gaseous Se(NHMe)2 (name: bis(methylamido)selenium) was studied in G0W0@ωB97X-D3(BJ)//ωB97X-D3(BJ) (remark: not checked against measurements), where its ionization energy of occupied level 12, counted from the highest, degenerate levels grouped equals 20.2 eV, its ionization energy of occupied level 13, counted from the highest, degenerate levels grouped equals 21.9 eV, its ionization energy of occupied level 14, counted from the highest, degenerate levels grouped equals 22.8 eV, its ionization energy of occupied level 15, counted from the highest, degenerate levels grouped equals 27.3 eV and its ionization energy of occupied level 16, counted from the highest, degenerate levels grouped equals 28.2 eV.
Within G0W0@ωB97X-D3(BJ)//ωB97X-D3(BJ), gaseous CHF2CN (name: difluoroacetonitrile) (remark: not checked against measurements) is found to have an ionization energy of occupied level 12, counted from the highest, degenerate levels grouped of 40.5 eV.
Within G0W0@ωB97X-D3(BJ)//ωB97X-D3(BJ), gaseous Ge(allyl)Me3 (name: (allyl)trimethylgermane) (remark: not checked against measurements) is found to have an ionization energy of occupied level 12, counted from the highest, degenerate levels grouped of 21.7 eV, an ionization energy of occupied level 13, counted from the highest, degenerate levels grouped of 21.9 eV, an ionization energy of occupied level 14, counted from the highest, degenerate levels grouped of 22.9 eV and an ionization energy of occupied level 15, counted from the highest, degenerate levels grouped of 24.7 eV.
gaseous GeMe3(NMe2) (name: (dimethylamino)trimethylgermane) was studied in G0W0@ωB97X-D3(BJ)//ωB97X-D3(BJ) (remark: not checked against measurements), where its ionization energy of occupied level 12, counted from the highest, degenerate levels grouped equals 20.1 eV, its ionization energy of occupied level 13, counted from the highest, degenerate levels grouped equals 22.0 eV, its ionization energy of occupied level 14, counted from the highest, degenerate levels grouped equals 22.7 eV, its ionization energy of occupied level 15, counted from the highest, degenerate levels grouped equals 22.9 eV and its ionization energy of occupied level 16, counted from the highest, degenerate levels grouped equals 27.2 eV.
gaseous NMe2Pr (name: N,N-dimethylpropylamine) was studied in G0W0@ωB97X-D3(BJ)//ωB97X-D3(BJ) (remark: not checked against measurements), where its ionization energy of occupied level 12, counted from the highest, degenerate levels grouped equals 20.5 eV, its ionization energy of occupied level 13, counted from the highest, degenerate levels grouped equals 22.4 eV, its ionization energy of occupied level 14, counted from the highest, degenerate levels grouped equals 22.9 eV, its ionization energy of occupied level 15, counted from the highest, degenerate levels grouped equals 24.7 eV and its ionization energy of occupied level 16, counted from the highest, degenerate levels grouped equals 28.5 eV.